Computed values

| formula | symmetry | functional | remark | result |
|---|---|---|---|---|
| Ba$_4$MgSi$_2$N$_6$ | Fddd | r2SCAN + SOC | - | a-axis Seebeck coefficient α$_a$ (undoped, T = 900 K) -618 μV/K; intrinsic b-axis thermopower at 900 K -188 μV/K; Seebeck coefficient S$_c$ of the undoped material at 900 K -895 μV/K |
| Ge$_3$TeSe$_2$ | P3m1 | HSE06 + SOC | - | a-axis Seebeck coefficient α$_a$ (undoped, T = 900 K) 15 μV/K |
| Ge5Te4Se | I4/mmm | r2SCAN + SOC | The undoped crystal's own electrons and holes change the coefficient by 10 μV/K or more up to 10¹⁸ per cm³ at 300 K, up to 10¹⁹ at 600 K and up to 10²⁰ at 900 K, and the second set's often at heavier doping and lower temperature too. Those values hang on the gap, and on giving electrons and holes the same relaxation time. r2SCAN usually makes a gap too narrow. HSE06 gives these bands a gap of 0.25 eV | S (undoped, 900 K) 71 μV/K |
| Zr2TeS3 | C2/m | HSE06 + SOC | - | zero-doping Seebeck coefficient at 300 K in the second most conductive principal direction 46 μV/K; zero-doping Seebeck coefficient at 600 K in the second most conductive principal direction -3 μV/K |
| BiSb$_3$S$_6$ | P2$_1$/m | r2SCAN + SOC | The undoped crystal's own electrons and holes change the coefficient by 10 μV/K or more up to 10¹⁹ per cm³ at 900 K, and the second set's often at heavier doping and lower temperature too. Those values hang on the gap, and on giving electrons and holes the same relaxation time. r2SCAN usually makes a gap too narrow. HSE06 gives these bands a gap of 1.24 eV | 900 K undoped thermopower along the axis of third-highest σ -98 μV/K |
| zirconium thallium carbide MAX phase | - | HSE06 + SOC | - | S (undoped, 300 K) 7 μV/K |
| Bi$_4$GeTe$_6$S | P$\bar{3}$m1 | r2SCAN + SOC | The undoped crystal's own electrons and holes change the coefficient by 10 μV/K or more up to 10¹⁹ per cm³ at 300 K, up to 10²⁰ at 600 K and up to 10²⁰ at 900 K, and the second set's often at heavier doping and lower temperature too. Those values, of which some even have their sign reversed, hang on the gap, and on giving electrons and holes the same relaxation time. r2SCAN can close a real gap. HSE06 gives these bands a gap of 0.06 eV | S (undoped, 300 K) -21 μV/K; S (undoped, 600 K) -13 μV/K; S (undoped, 900 K) -34 μV/K |
| TlHoSe2 | R-3m | HSE06 | - | a-axis Seebeck coefficient α$_a$ (undoped, T = 900 K) 105 μV/K; Seebeck coefficient S$_c$ of the undoped material at 900 K 693 μV/K |
| 2-MnP4 | P-1 | HSE06 + SOC | - | undoped Seebeck coefficient along the best-conducting direction at 900 K -410 μV/K; zero-doping Seebeck coefficient at 900 K in the second most conductive principal direction -411 μV/K; 900 K undoped thermopower along the axis of third-highest σ 425 μV/K |
| Sr2Zn2As3 | C2/m | HSE06 + SOC | - | 300 K undoped thermopower along the axis of third-highest σ -890 μV/K |
| LaYCu$_2$O$_2$Te$_2$ | P4mm | r2SCAN + SOC | - | a-axis Seebeck coefficient α$_a$ (undoped, T = 600 K) 676 μV/K; Seebeck coefficient S$_c$ of the undoped material at 600 K -940 μV/K |
| BiScTe$_3$ | R3m | r2SCAN + SOC | The undoped crystal's own electrons and holes change the coefficient by 10 μV/K or more up to 10¹⁹ per cm³ at 300 K, up to 10¹⁹ at 600 K and up to 10²⁰ at 900 K, and the second set's often at heavier doping and lower temperature too. Those values hang on the gap, and on giving electrons and holes the same relaxation time. r2SCAN usually makes a gap too narrow. HSE06 gives these bands a gap of 0.02 eV | a-axis Seebeck coefficient α$_a$ (undoped, T = 300 K) -18 μV/K; a-axis Seebeck coefficient α$_a$ (undoped, T = 600 K) -7 μV/K |
| Ge2As2Te5 | P-3m1 | r2SCAN + SOC | The undoped crystal's own electrons and holes change the coefficient by 10 μV/K or more up to 10¹⁸ per cm³ at 300 K, up to 10¹⁹ at 600 K and up to 10²⁰ at 900 K, and the second set's often at heavier doping and lower temperature too. Those values, of which some even have their sign reversed, hang on the gap, and on giving electrons and holes the same relaxation time. r2SCAN usually makes a gap too narrow. HSE06 gives these bands a gap of 0.37 eV | S (undoped, 600 K) 25 μV/K; S (undoped, 900 K) -14 μV/K |
| Y2CuInS4 | Cmcm | HSE06 + SOC | - | S (undoped, 600 K) -61 μV/K |
| Ba$_3$Ga$_2$Sb$_4$ | C2/m | HSE06 + SOC | - | 300 K undoped thermopower along the axis of third-highest σ -6 μV/K |
| SrSb$_2$ | P2$_1$/m | r2SCAN + SOC | The undoped crystal's own electrons and holes change the coefficient by 10 μV/K or more up to 10¹⁹ per cm³ at 300 K, up to 10²⁰ at 600 K and up to 10²⁰ at 900 K, and the second set's often at heavier doping and lower temperature too. Those values, of which some even have their sign reversed, hang on the gap, and on giving electrons and holes the same relaxation time. r2SCAN usually makes a gap too narrow | undoped Seebeck coefficient along the best-conducting direction at 300 K 41 μV/K |
| Ca6Ge2NF | Fm-3m | HSE06 + SOC | - | S (undoped, 300 K) -23 μV/K |
| ordered Mg$_{0.2}$Cd$_{0.8}$Te | R3m | r2SCAN + SOC | - | Seebeck coefficient S$_c$ of the undoped material at 600 K -896 μV/K; Seebeck coefficient S$_c$ of the undoped material at 900 K -594 μV/K |
| ScTaIr2Sb2 | Pmn2_1 | HSE06 + SOC | - | S (undoped, 600 K) 2 μV/K |
| Bi2TeI | R-3m | HSE06 + SOC | - | a-axis Seebeck coefficient α$_a$ (undoped, T = 300 K) 5 μV/K; Seebeck coefficient S$_c$ of the undoped material at 300 K 118 μV/K; Seebeck coefficient S$_c$ of the undoped material at 600 K 23 μV/K; Seebeck coefficient S$_c$ of the undoped material at 900 K -49 μV/K |
| mercury(II) sulfide | P6$_3$/m | r2SCAN + SOC | The undoped crystal's own electrons and holes change the coefficient by 10 μV/K or more up to 10¹⁸ per cm³ at 300 K, up to 10¹⁹ at 600 K and up to 10²⁰ at 900 K, and the second set's often at heavier doping and lower temperature too. Those values, of which some even have their sign reversed, hang on the gap, and on giving electrons and holes the same relaxation time. r2SCAN usually makes a gap too narrow. HSE06 gives these bands a gap of 0.67 eV | Seebeck coefficient S$_c$ of the undoped material at 300 K -15 μV/K |
| Sn$_2$As$_2$Te$_5$ | P$\bar{3}$m1 | r2SCAN + SOC | The undoped crystal's own electrons and holes change the coefficient by 10 μV/K or more up to 10¹⁹ per cm³ at 300 K, up to 10²⁰ at 600 K and up to 10²⁰ at 900 K, and the second set's often at heavier doping and lower temperature too. Those values hang on the gap, and on giving electrons and holes the same relaxation time. r2SCAN usually makes a gap too narrow | S (undoped, 900 K) 42 μV/K |
| Cs$_3$BAs$_2$ | C2/c | r2SCAN + SOC | - | S (undoped, 900 K) -1011 μV/K |
| CaBiCuS$_3$ | P2$_1$/m | HSE06 + SOC | - | undoped Seebeck coefficient along the best-conducting direction at 900 K -24 μV/K |